Crystal, Case, Method, Remark, Result
Mo(NH3)F5* → MoF5* + NH3* on the Mo/N-terminated β-Mo2N(001) surface, -, harmonic transition-state theory on r²SCAN+rVV10//rev-vdW-DF2, the same calculation in rev-vdW-DF2 missed its lab check on barriers; may include the slab's own magnetism; the program warned about an electronic state; a lower minimum than the products' lies just after the saddle, "log10 of the reverse rate constant in s⁻¹ at 300 °C, per site at unit coverages -4.1"
reaction Ti(CH3CH(CH3)O)2(NH)* + H* → Ti(CH3CH(CH3)O)(NH)* + CH3CH(CH3)OH* on N/Ti-terminated TiN(100), -, harmonic transition-state theory on rev-vdW-DF2, "this method missed its lab check on barriers; the saddle is only one stage's, and another may be higher; a lower minimum than the products' lies just after the saddle; DFT didn't follow the whole path", "log10 of the reverse rate constant in s⁻¹ at 300 °C, per site at unit coverages 11.0"
reaction TiI4* + SiCl3* → TiI3* + SiCl3I* on Si-terminated C49-TiSi2(021) (axes a < c < b), -, harmonic transition-state theory on r²SCAN+rVV10//rev-vdW-DF2, "the same calculation in rev-vdW-DF2 missed its lab check on barriers; close to its periodic image, so may depend on the cell's size; further bonds break past the saddle", "log10 of the reverse rate constant in s⁻¹ at 300 °C, per site at unit coverages 11.2"
Al(C2H5)Br(ads) → AlBr(ads) + C2H5(ads) on Al3Ta(110) with Al termination, -, harmonic transition-state theory on optB88-vdW//rev-vdW-DF2, the same calculation in rev-vdW-DF2 missed its lab check on barriers; the surface itself rearranges; the saddle has no imaginary mode on a rigid slab, "log10 of the reverse rate constant in s⁻¹ at 300 °C, per site at unit coverages 10.1"
the reaction Co(tmeda)(C2H5)Cl* → Co(tmeda)(C2H4)Cl* + H* on Al/Co-terminated CoAl(110), tmeda: tetramethylethylenediamine, harmonic transition-state theory on r²SCAN+rVV10//rev-vdW-DF2, the same calculation in rev-vdW-DF2 missed its lab check on barriers; the energy of spin polarization is rev-vdW-DF2's; a pose with a barely broken bond is lower; the program warned about an electronic state; the slab's lower magnetic state isn't used, "log10 of the reverse rate constant in s⁻¹ at 300 °C, per site at unit coverages 1.2"
Al(CH3)2ClI* + Cu* → Al(CH3)ClI* + Cu(CH3)* on Al-terminated θ-CuAl2(001), -, harmonic transition-state theory on optB88-vdW//rev-vdW-DF2, "the same calculation in rev-vdW-DF2 missed its lab check on barriers; the path may rise further; a lower minimum than the products' lies just after the saddle; only an estimate, as no saddle converged", "log10 of the reverse rate constant in s⁻¹ at 300 °C, per site at unit coverages 6.3"
dissociation of adsorbed PO into O and P adatoms on Si-terminated PtSi(011) (lattice constants b < a < c), -, harmonic transition-state theory on optB88-vdW//rev-vdW-DF2, the same calculation in rev-vdW-DF2 missed its lab check on barriers; the surface itself rearranges, "log10 of the reverse rate constant in s⁻¹ at 300 °C, per site at unit coverages 9.3"
the reaction NH3* + Br* → NH2* + HBr* on Si-terminated tetragonal MoSi2(112), -, harmonic transition-state theory on optB88-vdW//rev-vdW-DF2, the same calculation in rev-vdW-DF2 missed its lab check on barriers, "log10 of the reverse rate constant in s⁻¹ at 300 °C, per site at unit coverages 12.2"
decomposition of surface-bound SiCl(CH3)3 to surface-bound Si(CH3)3 and chlorine adatom on Ir(111), -, harmonic transition-state theory on RPBE//rev-vdW-DF2, -, "log10 of the reverse rate constant in s⁻¹ at 300 °C, per site at unit coverages 1.5; log10 of the reaction probability per gas-surface collision at 300 °C -17.0"
reaction step from Al(CH3)3Cl* and WOCl3* to Al(CH3)2Cl* and WO(CH3)Cl3* on the W(110) facet, -, harmonic transition-state theory on optB88-vdW//rev-vdW-DF2, "the same calculation in rev-vdW-DF2 missed its lab check on barriers; the barrier may be far too high, as the path may not begin at the reactant's lowest pose; only an estimate, as no saddle converged; further bonds break past the saddle", "log10 of the reverse rate constant in s⁻¹ at 300 °C, per site at unit coverages -4.7"
reaction O2* → 2 O* on Ru(0001) precovered with 2.0 tmm per nm², "1.02 nm² cell, tmm: trimethylenemethane", harmonic transition-state theory on rev-vdW-DF2, "this method missed its lab check on clean surfaces' barriers; no saddle, as the path falls straight to the products", "log10 of the reverse rate constant in s⁻¹ at 300 °C, per site at unit coverages -17.1"
the reaction Ta(CH2)(CH3)2Cl2* → Ta(CH3)2Cl2* + CH2* on Si-terminated TaSi2(10-12), -, harmonic transition-state theory on RPBE//rev-vdW-DF2, "the surface itself rearranges; the barrier may be far too high, as the path may not begin at the reactant's lowest pose", "log10 of the reverse rate constant in s⁻¹ at 300 °C, per site at unit coverages 0.9"
SiI3CH3(a) → CH3(a) + SiI3(a) on the molybdenum (110) surface, -, harmonic transition-state theory on RPBE//rev-vdW-DF2, "it probably has a faster way to split; only an estimate, as no saddle converged; a reactant or product has no intact minimum", "log10 of the reverse rate constant in s⁻¹ at 300 °C, per site at unit coverages 3.3"
AlFI2(ads) → AlI2(ads) + F(ads) on RhAl(110) with mixed Al/Rh termination, -, harmonic transition-state theory on RPBE//rev-vdW-DF2, "a pose with a barely broken bond is lower; only an estimate, as no saddle converged", "log10 of the reverse rate constant in s⁻¹ at 300 °C, per site at unit coverages 11.0"
decomposition of surface-bound Al(CH3)Cl2 to surface-bound Al(CH3)Cl and chlorine adatom on Co(0001), -, harmonic transition-state theory on r²SCAN+rVV10//rev-vdW-DF2, the same calculation in rev-vdW-DF2 missed its lab check on barriers; an earlier saddle may be higher; a reactant or product has no intact minimum; further bonds break past the saddle, "log10 of the reverse rate constant in s⁻¹ at 300 °C, per site at unit coverages 11.6"
Al(N(CH3)2)3* + RuCl4* → Al(N(CH3)2)3Cl* + RuCl3* on the Al-terminated RuAl(100) surface, -, harmonic transition-state theory on optB88-vdW//rev-vdW-DF2, "the same calculation in rev-vdW-DF2 missed its lab check on barriers; a bond is so stretched that an adsorbate may be little more than its pieces; the barrier may be too low, as DFT didn't follow the whole path; only an estimate, as no saddle converged", "log10 of the reverse rate constant in s⁻¹ at 300 °C, per site at unit coverages 7.8"
CH3CH(CH3)NC(CH2)NC(CH3)CH3(ads) → CH3CH(CH2)NC(CH2)NC(CH3)CH3(ads) + H(ads) on NiSi(111) with mixed Ni/Si termination, -, harmonic transition-state theory on rev-vdW-DF2, this method missed its lab check on barriers; the surface itself rearranges, "log10 of the reverse rate constant in s⁻¹ at 300 °C, per site at unit coverages -8.9"
the reaction Hf(N(CH3)2)3(NH2)* → Hf(N(CH3)2)3* + NH2* on Hf/N-terminated HfN(100), -, harmonic transition-state theory on r²SCAN+rVV10//rev-vdW-DF2, the same calculation in rev-vdW-DF2 missed its lab check on barriers; the program warned about an electronic state, "log10 of the reverse rate constant in s⁻¹ at 300 °C, per site at unit coverages 9.5"
dissociation of adsorbed N2 into 2 adsorbed N atoms on Rh(111) at a N precoverage of 6.0 nm⁻², in-plane cell area 1.01 nm², harmonic transition-state theory on rev-vdW-DF2, this method missed its lab check on clean surfaces' barriers; the layer rearranges into a lower form than its reference; the layer has a lower arrangement that the search missed, "log10 of the reverse rate constant in s⁻¹ at 300 °C, per site at unit coverages -2.8"
the reaction TiF4* + AlH2* → AlH2F* + TiF3* on Al-terminated γ-TiAl(110), -, harmonic transition-state theory on optB88-vdW//rev-vdW-DF2, the same calculation in rev-vdW-DF2 missed its lab check on barriers; a bond is so stretched that an adsorbate may be little more than its pieces, "log10 of the reverse rate constant in s⁻¹ at 300 °C, per site at unit coverages 10.6"
step in which adsorbed Al(C2H5)3F and adsorbed TiF3 react to give adsorbed Al(C2H5)2F and adsorbed Ti(C2H5)F3 on Al-terminated Al3Ti(110), -, harmonic transition-state theory on r²SCAN+rVV10//rev-vdW-DF2, the same calculation in rev-vdW-DF2 missed its lab check on barriers; no saddle was found on the path, "log10 of the reverse rate constant in s⁻¹ at 300 °C, per site at unit coverages 4.7"
the reaction H2O* + O* → 2 OH* on Si-terminated MnP-type RhSi(011) (axes b < a < c), -, harmonic transition-state theory on r²SCAN+rVV10//rev-vdW-DF2, "the same calculation in rev-vdW-DF2 missed its lab check on barriers; the barrier may be too low, as DFT didn't follow the whole path", "log10 of the reverse rate constant in s⁻¹ at 300 °C, per site at unit coverages -5.5"
surface step NH3* + F* ⟶ NH2* + HF* on NiSi2(111) terminated by Si, -, harmonic transition-state theory on rev-vdW-DF2, this method missed its lab check on barriers; a lower minimum than the products' lies just after the saddle; no saddle was found on the path, "log10 of the reverse rate constant in s⁻¹ at 300 °C, per site at unit coverages 13.1"
splitting of chemisorbed CH2N into adsorbed CH2 and a nitrogen adatom on Si-terminated CoSi2(111), -, harmonic transition-state theory on RPBE//rev-vdW-DF2, the surface itself rearranges, "log10 of the reverse rate constant in s⁻¹ at 300 °C, per site at unit coverages 4.5"